At the r2SCAN level, La2CuAg (Pmc21) shows a reflectance at a wavelength of 450 nm of 48 %, a reflectance at a wavelength of 550 nm of 58 %, a reflectance at a wavelength of 633 nm of 63 % and a reflectance at a wavelength of 650 nm of 65 %.
At the r2SCAN level, orthorhombic Sr$_{3}$Zn$_{4}$ (#63) shows a reflectance at a wavelength of 450 nm of 60 %, a reflectance at a wavelength of 550 nm of 59 %, a reflectance at a wavelength of 633 nm of 64 % and a reflectance at a wavelength of 650 nm of 65 %.
At the r2SCAN level, monoclinic AuInGa$_{4}$ (#12) shows a reflectance at a wavelength of 450 nm of 82 %, a reflectance at a wavelength of 550 nm of 81 %, a reflectance at a wavelength of 633 nm of 83 % and a reflectance at a wavelength of 650 nm of 83 %.
According to r2SCAN, tetragonal Cu$_{2}$PdSnS$_{4}$ (#121) has a reflectance at a wavelength of 450 nm of 20 %, a reflectance at a wavelength of 550 nm of 19 %, a reflectance at a wavelength of 633 nm of 28 % and a reflectance at a wavelength of 650 nm of 29 %.
At the r2SCAN level, trigonal AcAlIO$_{6}$ (#149) shows a reflectance at a wavelength of 450 nm of 16 %, a reflectance at a wavelength of 550 nm of 14 %, a reflectance at a wavelength of 633 nm of 13 % and a reflectance at a wavelength of 650 nm of 13 %.
According to r2SCAN, tetragonal Sc$_{5}$Ir$_{4}$Zn (#123) has a reflectance at a wavelength of 450 nm of 36 %, a reflectance at a wavelength of 550 nm of 52 %, a reflectance at a wavelength of 633 nm of 62 % and a reflectance at a wavelength of 650 nm of 64 %.
According to r2SCAN, cubic Nb$_{6}$SnTe (#200) has a reflectance at a wavelength of 450 nm of 56 %, a reflectance at a wavelength of 550 nm of 59 %, a reflectance at a wavelength of 633 nm of 57 % and a reflectance at a wavelength of 650 nm of 56 %.
At the r2SCAN level, trigonal ScAgAu$_{2}$Zn$_{2}$ (#164) shows a reflectance at a wavelength of 450 nm of 50 %, a reflectance at a wavelength of 550 nm of 59 %, a reflectance at a wavelength of 633 nm of 64 % and a reflectance at a wavelength of 650 nm of 66 %.
At the r2SCAN level, Ca3Ni6Sb4As2 (Immm) shows a reflectance at a wavelength of 450 nm of 35 %, a reflectance at a wavelength of 550 nm of 49 %, a reflectance at a wavelength of 633 nm of 50 % and a reflectance at a wavelength of 650 nm of 50 %.
At the r2SCAN level, orthorhombic NiIrGe$_{2}$ (#26) shows a reflectance at a wavelength of 450 nm of 48 %, a reflectance at a wavelength of 550 nm of 48 %, a reflectance at a wavelength of 633 nm of 52 % and a reflectance at a wavelength of 650 nm of 52 %.
At the r2SCAN level, monoclinic ScHf$_{3}$Ge$_{4}$ (#6) shows a reflectance at a wavelength of 450 nm of 44 %, a reflectance at a wavelength of 550 nm of 47 %, a reflectance at a wavelength of 633 nm of 51 % and a reflectance at a wavelength of 650 nm of 51 %.
At the r2SCAN level, monoclinic BaAl$_{3}$Ge$_{2}$ (#12) shows a reflectance at a wavelength of 450 nm of 55 %, a reflectance at a wavelength of 550 nm of 52 %, a reflectance at a wavelength of 633 nm of 51 % and a reflectance at a wavelength of 650 nm of 50 %.
According to r2SCAN, NbRu6Ga5 (Cmmm) has a reflectance at a wavelength of 450 nm of 50 %, a reflectance at a wavelength of 550 nm of 47 %, a reflectance at a wavelength of 633 nm of 40 % and a reflectance at a wavelength of 650 nm of 40 %.
According to r2SCAN, tetragonal La$_{2}$Ni$_{3}$AgSn$_{4}$ (#115) has a reflectance at a wavelength of 450 nm of 40 %, a reflectance at a wavelength of 550 nm of 47 %, a reflectance at a wavelength of 633 nm of 48 % and a reflectance at a wavelength of 650 nm of 46 %.
According to r2SCAN, Sr2Pd4Si3 (Cmce) has a reflectance at a wavelength of 450 nm of 44 %, a reflectance at a wavelength of 550 nm of 52 %, a reflectance at a wavelength of 633 nm of 60 % and a reflectance at a wavelength of 650 nm of 59 %.
According to r2SCAN, tetragonal Pt$_{6}$AlGe (#123) has a reflectance at a wavelength of 450 nm of 64 %, a reflectance at a wavelength of 550 nm of 60 %, a reflectance at a wavelength of 633 nm of 61 % and a reflectance at a wavelength of 650 nm of 61 %.
According to r2SCAN, Y4Ru3In (P4/mmm) has a reflectance at a wavelength of 450 nm of 44 %, a reflectance at a wavelength of 550 nm of 44 %, a reflectance at a wavelength of 633 nm of 52 % and a reflectance at a wavelength of 650 nm of 53 %.
According to r2SCAN, orthorhombic La$_{2}$Zn$_{5}$Al$_{3}$ (#72) has a reflectance at a wavelength of 450 nm of 57 %, a reflectance at a wavelength of 550 nm of 55 %, a reflectance at a wavelength of 633 nm of 55 % and a reflectance at a wavelength of 650 nm of 55 %.
According to r2SCAN, hexagonal Nb$_{2}$Fe$_{3}$Ni (#194) has a reflectance at a wavelength of 450 nm of 63 %, a reflectance at a wavelength of 550 nm of 63 %, a reflectance at a wavelength of 633 nm of 64 % and a reflectance at a wavelength of 650 nm of 65 %.
At the r2SCAN level, rhombohedral Pd$_{3}$Ga$_{2}$S$_{2}$ (#166) shows a reflectance at a wavelength of 450 nm of 39 %, a reflectance at a wavelength of 550 nm of 41 %, a reflectance at a wavelength of 633 nm of 46 % and a reflectance at a wavelength of 650 nm of 48 %.
At the r²SCAN+rVV10 level, tetragonal Ba$_{2}$IrN (#123) shows a reflectance at a wavelength of 450 nm of 41 %, a reflectance at a wavelength of 550 nm of 46 %, a reflectance at a wavelength of 633 nm of 39 % and a reflectance at a wavelength of 650 nm of 39 %.
At the r2SCAN level, rhombohedral SrAu$_{4}$Ga$_{2}$Al (#166) shows a reflectance at a wavelength of 450 nm of 66 %, a reflectance at a wavelength of 550 nm of 67 %, a reflectance at a wavelength of 633 nm of 65 % and a reflectance at a wavelength of 650 nm of 66 %.
At the r2SCAN level, cubic Zr$_{6}$Rh$_{7}$Ga$_{16}$ (#225) shows a reflectance at a wavelength of 450 nm of 51 %, a reflectance at a wavelength of 550 nm of 54 %, a reflectance at a wavelength of 633 nm of 54 % and a reflectance at a wavelength of 650 nm of 54 %.
According to r2SCAN, tetragonal Ca$_{5}$Pd$_{2}$In (#140) has a reflectance at a wavelength of 450 nm of 58 %, a reflectance at a wavelength of 550 nm of 60 %, a reflectance at a wavelength of 633 nm of 65 % and a reflectance at a wavelength of 650 nm of 66 %.
According to r2SCAN, tetragonal CaCu$_{2}$Sb$_{2}$ (#129) has a reflectance at a wavelength of 450 nm of 51 %, a reflectance at a wavelength of 550 nm of 44 %, a reflectance at a wavelength of 633 nm of 36 % and a reflectance at a wavelength of 650 nm of 34 %.
According to r2SCAN, orthorhombic LaIrSn (#62) has a reflectance at a wavelength of 450 nm of 45 %, a reflectance at a wavelength of 550 nm of 42 %, a reflectance at a wavelength of 633 nm of 48 % and a reflectance at a wavelength of 650 nm of 49 %.
At the r²SCAN+rVV10 level, monoclinic La$_{6}$BiAs$_{3}$P$_{2}$ (#12) shows a reflectance at a wavelength of 450 nm of 33 %, a reflectance at a wavelength of 550 nm of 31 %, a reflectance at a wavelength of 633 nm of 33 % and a reflectance at a wavelength of 650 nm of 34 %.
According to r2SCAN, rhombohedral BaSn$_{3}$ (#166) has a reflectance at a wavelength of 450 nm of 63 %, a reflectance at a wavelength of 550 nm of 61 %, a reflectance at a wavelength of 633 nm of 60 % and a reflectance at a wavelength of 650 nm of 60 %.
According to r2SCAN, Mg4Zn2In5 (P2/m) has a reflectance at a wavelength of 450 nm of 81 %, a reflectance at a wavelength of 550 nm of 85 %, a reflectance at a wavelength of 633 nm of 87 % and a reflectance at a wavelength of 650 nm of 88 %.
According to r2SCAN, Ca2Zn3Ga4Al (P-4m2) has a reflectance at a wavelength of 450 nm of 55 %, a reflectance at a wavelength of 550 nm of 57 %, a reflectance at a wavelength of 633 nm of 57 % and a reflectance at a wavelength of 650 nm of 57 %.
At the r2SCAN level, hexagonal Ba$_{4}$CaInAl$_{5}$ (#187) shows a reflectance at a wavelength of 450 nm of 45 %, a reflectance at a wavelength of 550 nm of 50 %, a reflectance at a wavelength of 633 nm of 51 % and a reflectance at a wavelength of 650 nm of 52 %.
At the r2SCAN level, tetragonal MgCu$_{2}$Zn$_{4}$ (#139) shows a reflectance at a wavelength of 450 nm of 68 %, a reflectance at a wavelength of 550 nm of 71 %, a reflectance at a wavelength of 633 nm of 77 % and a reflectance at a wavelength of 650 nm of 77 %.